Calculated properties

Crystal & Space group & System & Functional & Remark & Highest optical phonon frequency at Γ [1/cm] \\
\hline
C$_3$IN & P2$_1$/m, monoclinic & at 3 gigapascals & LDA & without LO-TO splitting & 2283 \\
AlB$_3$P$_3$As & Pm, monoclinic & - & LDA & without LO-TO splitting & 774 \\
NbAu & P4/mmm, tetragonal & - & BEEF-vdW & without LO-TO splitting & 174 \\
Y$_3$CdAl$_3$Ge$_2$ & P$\bar{6}$2m, hexagonal & - & PET-MAD-S 1.6 (machine-learned potential) & without LO-TO splitting & 262 \\
Sr$_2$Sc$_3$InO$_8$ & Cm, monoclinic & - & r²SCAN & without LO-TO splitting & 661 \\
InCu$_2$Sn$_4$ & R$\bar{3}$m, rhombohedral & (11$\bar{2}$0) biaxial strain, ε = +2% & HSE & without LO-TO splitting & 147 \\
VMoSi$_2$ & Pmm2, orthorhombic & - & GGA-PBEsol & without LO-TO splitting & 446 \\
PbWO$_3$ & Pm$\bar{3}$m, cubic & - & vdW-DF3-opt1 & without LO-TO splitting & 574 \\
BaMgAg$_2$In & I$\bar{4}$m2, tetragonal & - & r²SCAN & without LO-TO splitting & 182 \\
ordered Ta$_{0.5}$Nb$_{0.5}$OBr$_2$I & Cm, monoclinic & +1.6% [001] uniaxial strain & SevenNet-0+D3(BJ) (machine-learned potential) & without LO-TO splitting & 337 \\
MgAgZn & P$\bar{6}$m2, hexagonal & - & PET-MAD-S 1.6 (machine-learned potential) & without LO-TO splitting & 202 \\
ordered LiCl$_{0.75}$Br$_{0.25}$ & Pm$\bar{3}$m, cubic & - & r²SCAN & without LO-TO splitting & 292 \\
ZrSnO4 & Cmmm & - & r²SCAN & without LO-TO splitting & 765 \\
Y4PdZn & P4/mmm & - & SevenNet-0 (machine-learned potential) & without LO-TO splitting & 144 \\
Y$_2$S$_3$ & C2/c, monoclinic & - & GGA-PBEsol & without LO-TO splitting & 318 \\
CaCrBr$_5$Cl & P1, triclinic & - & r²SCAN+rVV10 & without LO-TO splitting & 320 \\